First-principles data

* ordered Ba₀.₅Sr₀.₅Au₂ (100) [Immm, #71], 7.1 Å thick film: r2SCAN+SOC calculated band gap 0.00 eV
* FeRhSe2 [P-4m2], sheet, 3 layers: r2SCAN-L near-Fermi-level density of states (DOS, window half-width ≈ 0.2 eV) 0.444 states/eV per atom
* Pt₂AgS₃ [P3̄m1, #164], Pt_Ag (q = 0) center, simulation box of 36 atoms: HSE12 (remark: doubtful) calculated widest DOS gap near the Fermi level EF 0.518 eV, calculated gap between the highest occupied and lowest unoccupied levels 0.518 eV
* Mn2ZnGa [Fm-3m]: DFT-LDA near-Fermi-level density of states (DOS, window half-width ≈ 0.4 eV) 0.787 states/eV per atom, spin polarization near EF -54.85 %, highest spin moment of any atom 2.185 Bohr magnetons
* MoCu₅ (110) [P4/mmm, #123], 3.6 Å thick film: r2SCAN meta-GGA work function φ 4.55 eV
* ordered Cd₀.₇₅Zn₀.₂₅Se₀.₂₅Te₀.₇₅ [Pmm2, #25], Bi_Te center (next to 3 Cd and 1 Zn), site fraction 1/12: DD-RSH-CAM calculated widest DOS gap near the Fermi level EF 0.591 eV, total magnetic moment per cell 1 Bohr magnetons, highest spin moment of any atom 0.261 Bohr magnetons
* YbIr, (110) film, about 12 Å thick, with Co for the outermost Ir: MS-B86bl (remark: doubtful) work function φ 2.45 eV
* Y₃CBi (100) [P4/mbm, #127], 3.4 Å thick film: DFT-LDA (remark: doubtful: it includes the strain energy of another functional's geometry) surface energy per unit area 1.29 J/m²
* V₃Cr₂ [I4/mmm, #139], Cu_Cr center, site fraction 1/10: r2SCAN meta-GGA ΔE_sub 0.03 eV
* Pb₃SSe₂ [P2₁/m, #11], V_Pb (q = 0) center (next to 3 S and 3 Se), 24-site supercell, all Δμ = 0 relative to the elemental phases: r2SCAN meta-GGA defect formation enthalpy ΔHf 2.57 eV
* Sc₄PdNi₂Cu [R3̄m, #166], Cu_Sc (q = 0) center (next to 3 Cu, 4 Ni and 1 Pd), 32-site supercell, all Δμ = 0 relative to the elemental phases: DFT (PBEsol) defect formation enthalpy ΔHf 1.17 eV
* ordered CuIn₀.₅Al₀.₅Te₂ [I4̄, #82], Hg_In center, site fraction 1/5: DFT (PBEsol) (remark: doubtful) ΔE_sub 0.49 eV
* CaY₂Al₉ [R3̄m, #166], Y_Al (q = 0) center (site 2 of 3), simulation box of 48 atoms: HSEsol near-Fermi-level density of states (DOS, window half-width ≈ 0.4 eV) 0.373 states/eV per atom
* Zr₄InN₃ [P6₃/mmc, #194], Inᵢ (q = 0) center, 48-site supercell, all Δμ = 0 relative to the elemental phases: r2SCAN meta-GGA defect formation enthalpy ΔHf 4.16 eV
* LaCuAuGe₂ (100) [I4̄m2, #119], 6.4 Å thick film: TM near-Fermi-level density of states (DOS, window half-width ≈ 0.2 eV) 0.578 states/eV per atom
* CdAl₄SbAs₃Se [Pm, #6]: HSE06 hybrid DFT strong optical absorption onset E_onset at 10 μm⁻¹ 3.065 eV, reflectance at 589 nm 28.69 %, optical constant n at 589 nm 3.307, Im(ñ) at 589 nm 0.019, optical constant n at 193 nm 1.571, Im(ñ) at 193 nm 2.755